Relaxed structures from a DFT study of these cases:
- the reaction La(dmae)2* + Cl* + Hdmae(g) → La(dmae)3* + HCl(g) (dmae = 2-dimethylaminoethoxide) at a top La atom (originally bonded to 8 Cl) on LaCl3(10-10)
- the reaction La(dmae)3* → La vacancy + La(dmae)3(g) (dmae = 2-dimethylaminoethoxide) at a top La atom (originally bonded to 8 Cl) on LaCl3(10-10)
- the reaction La* + 3 Cl* → La vacancy + LaCl3(g) at a top La atom (originally bonded to 8 Cl) on LaCl3(10-10)
- the reaction La* + 3 Cl* + 3 Hdmae(g) → La vacancy + La(dmae)3(g) + 3 HCl(g) (dmae = 2-dimethylaminoethoxide) at a top La atom (originally bonded to 8 Cl) on LaCl3(10-10)
- the etch reaction LaCl3(s) + 3 Hdmae(g) → La(dmae)3(g) + 3 HCl(g) (dmae = 2-dimethylaminoethoxide) of bulk LaCl3 (P63/m)
- a top La atom (originally bonded to 8 Cl) carrying 2 dmae (the surface has 2 Cl fewer; dmae = 2-dimethylaminoethoxide) on LaCl3(10-10)
- a top La atom (originally bonded to 8 Cl) carrying 3 dmae (the surface has 3 Cl fewer; dmae = 2-dimethylaminoethoxide) on LaCl3(10-10)

They can include metastable forms and reference structures, such as a clean host or a free molecule. Learned potentials proposed many of the starting structures, and made any amorphous part.

A slab (C12Cl69H30La24N3O3), relaxed in r2SCAN+rVV10 with the first 24 atoms held:
141
Lattice="14.9225 0 0 7.4612 13.1115 0 0 0 32.5" pbc="T T F"
Cl 4.605 1.092 6.001
Cl 12.065 1.092 6
Cl 4.604 5.463 6
Cl 12.065 5.463 6
Cl 12.065 9.834 6
Cl 19.526 9.833 6.001
Cl 1.692 1.092 7.381
Cl 9.152 1.092 7.381
Cl 9.153 5.463 7.381
Cl 16.614 5.463 7.381
Cl 9.153 9.833 7.381
Cl 16.614 9.833 7.381
La 3.735 3.277 7.649
La 11.196 3.277 7.649
La 11.196 7.648 7.649
La 18.657 7.647 7.649
La 11.196 12.018 7.649
La 18.657 12.018 7.649
Cl 6.613 3.278 7.957
Cl 14.074 3.277 7.956
Cl 6.613 7.648 7.957
Cl 14.074 7.648 7.956
Cl 14.074 12.018 7.957
Cl 21.535 12.018 7.956
Cl 4.498 1.094 9.486
Cl 11.958 1.087 9.488
Cl 4.501 5.467 9.487
Cl 11.956 5.467 9.48
Cl 11.96 9.835 9.486
Cl 19.42 9.826 9.482
La 7.43 1.092 9.758
La 14.884 1.097 9.77
La 7.431 5.472 9.771
La 14.884 5.461 9.779
La 7.433 9.825 9.767
La 14.888 9.829 9.77
Cl 1.929 3.281 9.971
Cl 9.398 3.28 9.964
Cl 16.852 7.641 9.978
Cl 9.404 7.651 9.962
Cl 9.394 12.02 9.974
Cl 16.859 12.014 9.963
Cl 6.297 3.285 11.376
Cl 13.715 3.29 11.384
Cl 13.735 7.64 11.403
Cl 6.31 7.663 11.406
Cl 13.76 12.024 11.376
Cl 21.209 11.986 11.376
Cl 8.657 1.091 12.446
Cl 1.151 1.122 12.462
Cl 16.034 5.436 12.5
Cl 8.666 5.482 12.453
Cl 8.667 9.808 12.479
Cl 16.108 9.837 12.463
Cl 12.985 1.059 13.798
Cl 5.548 1.104 13.857
Cl 5.569 5.475 13.868
Cl 13.011 9.869 13.862
La 7.547 3.291 14.038
Cl 12.954 5.44 14.021
Cl 20.49 9.821 13.989
La 7.535 12.002 14.023
La 14.798 3.262 14.139
La 7.554 7.636 14.134
La 14.97 7.673 14.08
La 14.99 12.023 14.07
Cl 2.925 3.283 14.35
Cl 10.468 3.274 14.306
Cl 17.917 12.02 14.332
Cl 17.875 7.681 14.385
Cl 10.439 12.019 14.355
Cl 10.434 7.619 14.469
Cl 0.878 1.123 15.852
Cl 8.31 1.109 15.874
Cl 8.413 5.393 15.88
Cl 15.729 5.422 15.873
Cl 8.332 9.827 15.947
Cl 15.825 9.925 15.946
La 3.748 1.098 16.143
La 11.226 1.138 16.126
La 3.707 5.48 16.106
La 11.208 9.78 16.181
O 13.003 3.099 16.303
Cl 5.755 3.291 16.434
Cl 13.291 7.749 16.413
La 18.706 10.019 16.378
Cl 20.838 12.145 16.405
La 11.358 5.108 16.527
Cl 5.765 7.58 16.545
Cl 13.234 12.041 16.469
O 18.086 12.145 17.381
H 14.155 1.856 17.515
O 10.491 3.071 17.454
C 13.431 2.674 17.59
Cl 17.625 7.551 17.775
Cl 10.317 12.051 17.845
Cl 2.863 3.284 17.858
H 7.953 3.661 17.926
H 14.973 4.108 17.879
Cl 10.492 7.637 17.979
H 12.564 2.286 18.17
H 9.271 1.605 18.257
H 7.529 5.868 18.26
H 14.775 6.328 18.271
C 14.079 3.776 18.403
C 9.689 2.591 18.517
H 6.761 10.77 18.454
N 13.207 4.949 18.609
C 8.504 3.479 18.847
C 18.001 12.065 18.789
H 6.496 9.07 18.866
C 14.041 6.088 19.034
N 19.704 10.28 19.022
H 20.109 12.334 19.012
C 6.242 10.095 19.13
H 17.216 11.351 19.083
H 13.408 6.957 19.203
H 17.698 13.029 19.224
C 7.799 5.73 19.303
H 10.307 2.432 19.417
H 14.405 3.37 19.373
N 8.887 4.764 19.419
C 19.336 11.665 19.394
H 7.825 2.923 19.523
H 11.676 3.79 19.464
C 12.248 4.686 19.686
H 8.126 6.691 19.7
H 19.328 8.331 19.722
H 11.558 5.525 19.774
H 6.904 5.402 19.863
H 14.564 5.834 19.967
H 17.989 9.448 19.955
C 19.074 9.355 19.981
H 6.577 10.291 20.158
H 19.314 11.765 20.49
H 12.766 4.546 20.646
C 9.237 4.63 20.825
H 10.017 3.884 20.971
H 19.429 9.576 20.997
H 9.601 5.585 21.207
H 8.364 4.326 21.43

A slab (C12Cl69H30La24N3O3), relaxed in r2SCAN+rVV10 with the first 24 atoms held:
141
Lattice="14.9225 0 0 7.4612 13.1115 0 0 0 32.5" pbc="T T F"
Cl 4.605 1.092 6.001
Cl 12.065 1.092 6
Cl 4.604 5.463 6
Cl 12.065 5.463 6
Cl 12.065 9.834 6
Cl 19.526 9.833 6.001
Cl 1.692 1.092 7.381
Cl 9.152 1.092 7.381
Cl 9.153 5.463 7.381
Cl 16.614 5.463 7.381
Cl 9.153 9.833 7.381
Cl 16.614 9.833 7.381
La 3.735 3.277 7.649
La 11.196 3.277 7.649
La 11.196 7.648 7.649
La 18.657 7.647 7.649
La 11.196 12.018 7.649
La 18.657 12.018 7.649
Cl 6.613 3.278 7.957
Cl 14.074 3.277 7.956
Cl 6.613 7.648 7.957
Cl 14.074 7.648 7.956
Cl 14.074 12.018 7.957
Cl 21.535 12.018 7.956
Cl 4.497 1.094 9.486
Cl 11.958 1.087 9.487
Cl 4.501 5.467 9.487
Cl 11.956 5.466 9.48
Cl 11.96 9.835 9.487
Cl 19.42 9.826 9.482
La 7.431 1.093 9.759
La 14.885 1.096 9.769
La 7.431 5.472 9.772
La 14.885 5.462 9.778
La 7.433 9.824 9.767
La 14.888 9.829 9.77
Cl 1.93 3.282 9.97
Cl 9.398 3.28 9.964
Cl 16.852 7.641 9.978
Cl 9.404 7.651 9.962
Cl 9.394 12.02 9.974
Cl 16.859 12.014 9.963
Cl 6.297 3.284 11.377
Cl 13.717 3.291 11.383
Cl 13.735 7.639 11.403
Cl 6.311 7.662 11.406
Cl 13.761 12.024 11.376
Cl 21.21 11.986 11.376
Cl 8.657 1.092 12.447
Cl 1.155 1.123 12.46
Cl 16.036 5.436 12.498
Cl 8.667 5.481 12.453
Cl 8.668 9.807 12.478
Cl 16.108 9.835 12.463
Cl 12.989 1.061 13.795
Cl 5.55 1.102 13.858
Cl 5.571 5.476 13.871
Cl 13.013 9.868 13.863
La 7.547 3.289 14.041
Cl 12.957 5.438 14.026
Cl 20.493 9.819 13.988
La 7.536 12.002 14.021
La 14.806 3.263 14.133
La 7.555 7.635 14.136
La 14.97 7.673 14.083
La 14.992 12.022 14.071
Cl 2.93 3.282 14.349
Cl 10.468 3.274 14.308
Cl 17.919 12.019 14.328
Cl 17.875 7.679 14.386
Cl 10.441 12.017 14.355
Cl 10.433 7.619 14.471
Cl 0.881 1.124 15.849
Cl 8.311 1.106 15.876
Cl 8.413 5.391 15.884
Cl 15.731 5.421 15.873
Cl 8.331 9.828 15.948
Cl 15.827 9.925 15.945
La 3.748 1.097 16.144
La 11.228 1.135 16.124
La 3.708 5.482 16.109
La 11.208 9.778 16.183
O 12.999 3.094 16.307
Cl 5.756 3.29 16.437
Cl 13.292 7.749 16.415
La 18.71 10.018 16.377
Cl 20.837 12.148 16.399
La 11.357 5.1 16.533
Cl 13.233 12.039 16.471
Cl 5.766 7.583 16.552
O 18.087 12.136 17.379
H 14.157 1.851 17.512
O 10.493 3.06 17.457
C 13.431 2.667 17.59
Cl 17.622 7.554 17.775
Cl 10.316 12.051 17.846
Cl 2.862 3.284 17.857
H 7.954 3.638 17.934
H 14.975 4.099 17.878
Cl 10.491 7.634 17.981
H 12.567 2.275 18.172
H 9.281 1.589 18.263
H 7.522 5.842 18.263
H 14.781 6.32 18.268
C 14.081 3.768 18.402
C 9.696 2.576 18.522
H 6.777 10.839 18.464
N 13.211 4.943 18.608
H 6.557 9.126 18.846
C 17.985 12.028 18.783
C 8.509 3.461 18.854
C 14.047 6.081 19.033
N 19.731 10.287 19.016
H 20.083 12.352 19.027
C 6.273 10.14 19.127
H 17.221 11.282 19.054
H 13.415 6.951 19.202
H 17.642 12.973 19.229
C 7.801 5.712 19.305
H 10.318 2.42 19.42
H 14.406 3.363 19.373
N 8.893 4.749 19.418
C 19.325 11.659 19.398
H 7.835 2.906 19.535
H 11.671 3.794 19.458
C 12.251 4.683 19.684
H 8.132 6.678 19.691
H 19.404 8.322 19.695
H 11.568 5.528 19.777
H 6.913 5.387 19.876
H 18.038 9.404 19.942
H 14.57 5.827 19.965
C 19.125 9.337 19.965
H 6.598 10.327 20.16
H 19.293 11.749 20.494
H 12.768 4.533 20.644
C 9.249 4.621 20.824
H 10.032 3.878 20.969
H 19.476 9.554 20.983
H 9.611 5.579 21.2
H 8.38 4.318 21.433

A slab (C12Cl69H30La24N3O3), relaxed in r2SCAN+rVV10 with the first 24 atoms held:
141
Lattice="14.9225 0 0 7.4612 13.1115 0 0 0 32.5" pbc="T T F"
Cl 4.605 1.092 6.001
Cl 12.065 1.092 6
Cl 4.604 5.463 6
Cl 12.065 5.463 6
Cl 12.065 9.834 6
Cl 19.526 9.833 6.001
Cl 1.692 1.092 7.381
Cl 9.152 1.092 7.381
Cl 9.153 5.463 7.381
Cl 16.614 5.463 7.381
Cl 9.153 9.833 7.381
Cl 16.614 9.833 7.381
La 3.735 3.277 7.649
La 11.196 3.277 7.649
La 11.196 7.648 7.649
La 18.657 7.647 7.649
La 11.196 12.018 7.649
La 18.657 12.018 7.649
Cl 6.613 3.278 7.957
Cl 14.074 3.277 7.956
Cl 6.613 7.648 7.957
Cl 14.074 7.648 7.956
Cl 14.074 12.018 7.957
Cl 21.535 12.018 7.956
Cl 4.498 1.093 9.487
Cl 11.957 1.088 9.488
Cl 4.5 5.466 9.487
Cl 11.958 5.467 9.481
Cl 11.962 9.835 9.485
Cl 19.42 9.827 9.481
La 7.43 1.093 9.756
La 14.883 1.092 9.769
La 7.431 5.476 9.773
La 14.886 5.464 9.776
La 7.431 9.825 9.772
La 14.891 9.827 9.772
Cl 1.926 3.28 9.969
Cl 9.398 3.283 9.961
Cl 16.855 7.642 9.975
Cl 9.404 7.653 9.962
Cl 9.394 12.019 9.974
Cl 16.858 12.01 9.962
Cl 6.3 3.287 11.374
Cl 13.711 3.289 11.387
Cl 13.746 7.645 11.403
Cl 6.309 7.664 11.409
Cl 13.759 12.016 11.378
Cl 21.206 11.988 11.382
Cl 8.668 1.09 12.428
Cl 1.143 1.118 12.459
Cl 16.05 5.442 12.488
Cl 8.667 5.49 12.45
Cl 8.663 9.806 12.48
Cl 16.115 9.828 12.476
Cl 5.557 1.107 13.844
Cl 12.989 1.052 13.832
Cl 5.577 5.474 13.867
Cl 13.028 9.845 13.887
La 7.562 3.292 14.028
Cl 12.97 5.476 13.982
Cl 20.482 9.824 14.004
La 7.526 11.988 14.042
La 14.804 3.266 14.113
La 14.973 7.661 14.098
La 14.996 12.025 14.058
La 7.553 7.642 14.15
Cl 2.938 3.271 14.336
Cl 10.492 3.299 14.288
Cl 10.449 12.012 14.34
Cl 17.867 7.7 14.427
Cl 17.919 12.022 14.357
Cl 10.448 7.623 14.46
Cl 0.872 1.095 15.836
Cl 8.336 1.098 15.81
Cl 15.74 5.395 15.838
Cl 8.429 5.387 15.884
Cl 8.336 9.839 15.938
Cl 15.807 9.925 15.985
La 3.747 1.093 16.126
La 3.734 5.464 16.102
La 11.249 1.225 16.157
La 11.203 9.792 16.184
O 12.999 3.2 16.3
Cl 5.783 3.274 16.448
La 18.647 10.069 16.399
La 11.394 5.182 16.494
Cl 5.773 7.601 16.547
Cl 13.296 7.716 16.497
Cl 13.245 12.055 16.46
Cl 20.848 12.088 16.47
H 14.779 3.098 17.373
O 18.068 12.312 17.361
C 13.717 2.85 17.486
O 10.462 3.161 17.483
H 13.712 1.753 17.64
H 8.396 3.191 17.655
Cl 2.855 3.276 17.841
Cl 17.675 7.469 17.815
Cl 10.332 12.061 17.842
Cl 10.373 7.708 17.921
C 9.276 2.866 18.216
H 7.484 4.906 18.249
H 9.17 1.775 18.321
H 15.215 4.997 18.255
H 14.504 6.568 18.622
N 13.137 4.959 18.659
C 18.321 12.673 18.687
H 11.293 0.593 18.768
C 13.186 3.49 18.757
C 14.487 5.51 18.873
H 12.176 3.138 18.958
H 20.319 11.911 18.96
H 6.042 9.697 19.11
N 18.96 10.339 19.116
C 7.709 5.292 19.238
H 7.677 6.381 19.181
H 16.859 10.528 19.292
H 17.385 12.726 19.26
H 4.846 8.429 19.447
C 19.32 11.745 19.36
H 11.227 5.227 19.52
H 13.831 3.185 19.598
C 9.218 3.434 19.625
C 20.031 9.47 19.629
N 9.037 4.877 19.677
C 12.268 5.496 19.71
H 12.336 6.583 19.714
H 17.515 8.972 19.803
C 17.691 10.043 19.805
H 6.928 4.944 19.938
H 14.77 5.377 19.926
H 8.399 2.908 20.156
H 10.145 3.188 20.155
H 19.347 11.945 20.443
H 12.569 5.114 20.697
H 20.179 9.625 20.706
H 17.728 10.405 20.841
C 9.249 5.379 21.027
H 9.222 6.47 21.015
H 10.218 5.058 21.41
H 8.472 5.019 21.724

A slab (C12Cl69H30La24N3O3), relaxed in r2SCAN+rVV10 with the first 24 atoms held:
141
Lattice="14.9225 0 0 7.4612 13.1115 0 0 0 32.5" pbc="T T F"
Cl 4.605 1.092 6.001
Cl 12.065 1.092 6
Cl 4.604 5.463 6
Cl 12.065 5.463 6
Cl 12.065 9.834 6
Cl 19.526 9.833 6.001
Cl 1.692 1.092 7.381
Cl 9.152 1.092 7.381
Cl 9.153 5.463 7.381
Cl 16.614 5.463 7.381
Cl 9.153 9.833 7.381
Cl 16.614 9.833 7.381
La 3.735 3.277 7.649
La 11.196 3.277 7.649
La 11.196 7.648 7.649
La 18.657 7.647 7.649
La 11.196 12.018 7.649
La 18.657 12.018 7.649
Cl 6.613 3.278 7.957
Cl 14.074 3.277 7.956
Cl 6.613 7.648 7.957
Cl 14.074 7.648 7.956
Cl 14.074 12.018 7.957
Cl 21.535 12.018 7.956
Cl 4.496 1.092 9.488
Cl 11.956 1.092 9.479
Cl 4.499 5.464 9.488
Cl 11.958 5.468 9.48
Cl 11.963 9.832 9.487
Cl 19.422 9.829 9.486
La 14.883 1.081 9.744
La 14.888 5.474 9.745
La 7.433 1.095 9.779
La 7.433 5.465 9.789
La 7.424 9.823 9.787
La 14.89 9.839 9.777
Cl 1.928 3.277 9.96
Cl 9.401 3.282 9.972
Cl 9.399 7.65 9.977
Cl 16.855 7.654 9.961
Cl 9.387 12.005 9.966
Cl 16.863 12.018 9.969
Cl 13.735 3.283 11.334
Cl 6.299 3.281 11.397
Cl 6.303 7.646 11.414
Cl 13.743 7.635 11.403
Cl 13.769 12.022 11.385
Cl 21.175 12.027 11.397
Cl 1.202 1.066 12.414
Cl 16.112 5.485 12.428
Cl 8.654 1.098 12.483
Cl 8.657 5.458 12.506
Cl 8.606 9.838 12.498
Cl 16.113 9.823 12.471
Cl 5.523 1.074 13.878
La 15.019 3.26 13.92
Cl 5.567 5.474 13.901
Cl 12.993 9.859 13.865
Cl 13.033 1.227 13.967
Cl 12.999 5.368 13.957
Cl 20.454 9.804 13.999
La 7.519 3.269 14.109
La 14.968 7.665 14.088
La 7.428 12.05 14.077
La 14.997 12.009 14.1
La 7.52 7.632 14.155
Cl 3.002 3.279 14.296
Cl 10.433 7.64 14.422
Cl 17.852 7.625 14.398
Cl 10.367 12.055 14.364
Cl 17.893 12.02 14.455
Cl 10.353 3.239 14.563
Cl 8.183 1.045 15.932
Cl 0.833 1.229 15.879
Cl 15.686 5.328 15.856
Cl 8.289 9.846 15.917
Cl 15.777 9.853 15.931
Cl 8.389 5.426 16.005
La 3.68 5.461 16.147
La 3.712 1.101 16.169
La 11.157 9.853 16.155
La 11.367 5.396 16.37
Cl 13.248 7.712 16.435
La 18.71 9.925 16.437
La 11.053 1.041 16.486
Cl 5.715 3.294 16.461
Cl 13.174 12.002 16.493
Cl 20.795 12.139 16.469
Cl 5.743 7.539 16.582
O 12.331 3.284 16.799
O 18.051 11.833 17.565
H 13.952 2.317 17.678
Cl 17.55 7.489 17.798
Cl 10.241 12.068 17.843
C 13.101 2.958 17.947
Cl 2.822 3.275 17.863
Cl 10.314 7.78 17.911
H 14.475 4.611 18.045
H 7.795 2.987 18.131
O 10.125 1.755 18.305
H 6.889 10.822 18.443
H 7.407 5.19 18.541
C 13.647 4.198 18.624
H 12.471 2.402 18.662
N 12.621 5.248 18.74
H 6.838 9.075 18.725
H 8.437 0.691 18.822
H 14.114 6.721 18.914
H 10.935 3.961 18.955
N 19.923 10.061 19.021
C 18.022 11.644 18.969
C 9.016 1.569 19.147
C 6.475 10.041 19.075
C 8.038 2.733 19.164
H 17.34 10.817 19.228
H 20.088 12.145 19.151
C 13.211 6.402 19.433
H 12.497 7.224 19.446
C 11.447 4.773 19.481
H 4.841 8.029 19.545
C 19.413 11.363 19.505
H 17.626 12.534 19.463
H 7.099 2.372 19.635
H 14.036 3.932 19.619
C 7.551 5.025 19.609
H 10.747 5.597 19.614
N 8.504 3.947 19.82
C 19.447 8.999 19.923
H 7.933 5.949 20.048
H 18.361 9 19.986
H 6.567 4.806 20.065
H 6.819 10.195 20.107
H 9.36 1.354 20.169
H 11.726 4.39 20.474
H 13.471 6.127 20.465
H 19.421 11.387 20.606
H 19.864 9.15 20.929
C 8.727 3.757 21.24
H 9.508 3.017 21.416
H 9.05 4.7 21.686
H 7.814 3.425 21.769

A molecule (C12H30LaN3O3), relaxed in r2SCAN+rVV10:
49
C12H30LaN3O3
La 0.155 -0.392 0.434
O -1.587 0.289 -0.853
C -2.862 -0.252 -0.854
C -2.899 -1.56 -0.06
N -2.209 -1.417 1.232
C -2.875 -0.457 2.108
C -2.063 -2.71 1.897
H -3.601 0.453 -0.434
H -3.218 -0.48 -1.873
H -3.936 -1.91 0.085
H -2.358 -2.333 -0.616
H -2.911 0.521 1.629
H -2.309 -0.367 3.035
H -3.905 -0.769 2.343
H -1.513 -2.577 2.829
H -1.495 -3.382 1.255
H -3.041 -3.159 2.129
O 0.56 0.461 2.486
C 0.49 1.795 2.84
C 0.002 2.654 1.673
N 0.731 2.364 0.424
C 0.143 3.129 -0.674
C 2.152 2.663 0.558
H -0.207 1.97 3.678
H 1.467 2.173 3.189
H 0.073 3.728 1.919
H -1.052 2.431 1.475
H 0.189 4.212 -0.484
H -0.894 2.821 -0.809
H 0.681 2.92 -1.6
H 2.649 2.494 -0.399
H 2.327 3.71 0.853
H 2.603 2.013 1.308
O 0.817 -2.528 0.067
C 1.345 -3.041 -1.1
C 1.283 -2.011 -2.228
N 1.8 -0.697 -1.797
C 3.207 -0.777 -1.416
C 1.608 0.285 -2.86
H 0.8 -3.934 -1.453
H 2.391 -3.373 -0.964
H 0.238 -1.855 -2.515
H 1.83 -2.364 -3.12
H 3.325 -1.441 -0.561
H 3.564 0.216 -1.139
H 3.834 -1.152 -2.239
H 2.123 -0.01 -3.788
H 0.542 0.395 -3.065
H 2.005 1.251 -2.544

A molecule (C12H30LaN3O3), relaxed in r2SCAN+rVV10:
49
C12H30LaN3O3
La 0.174 -0.089 -0.39
O -2.01 0.373 -0.776
C -2.933 -0.382 -1.474
C -2.439 -1.821 -1.645
N -1.035 -1.854 -2.086
C -0.501 -3.213 -2.033
C -0.881 -1.299 -3.431
H -3.151 0.052 -2.466
H -3.91 -0.438 -0.958
H -3.083 -2.384 -2.344
H -2.478 -2.33 -0.676
H 0.552 -3.202 -2.319
H -0.576 -3.598 -1.015
H -1.041 -3.891 -2.71
H 0.173 -1.307 -3.706
H -1.46 -1.875 -4.168
H -1.219 -0.264 -3.446
O 1.087 -1.578 1.037
C 0.854 -1.823 2.377
C 0.239 -0.594 3.054
N -0.849 -0.036 2.241
C -1.963 -0.975 2.125
C -1.333 1.227 2.783
H 1.781 -2.068 2.923
H 0.187 -2.691 2.525
H 1.003 0.184 3.142
H -0.11 -0.839 4.073
H -2.374 -1.236 3.113
H -1.626 -1.894 1.643
H -2.741 -0.526 1.509
H -1.789 1.104 3.778
H -0.505 1.931 2.878
H -2.08 1.646 2.106
O 1.517 0.51 -2.105
C 2.591 1.376 -2.122
C 3.031 1.719 -0.7
N 1.884 2.077 0.159
C 2.356 2.321 1.518
C 1.175 3.249 -0.35
H 3.469 0.949 -2.636
H 2.354 2.308 -2.667
H 3.776 2.534 -0.702
H 3.496 0.838 -0.246
H 3.071 3.158 1.557
H 2.849 1.426 1.899
H 1.515 2.563 2.169
H 0.359 3.502 0.33
H 1.837 4.125 -0.436
H 0.756 3.035 -1.333
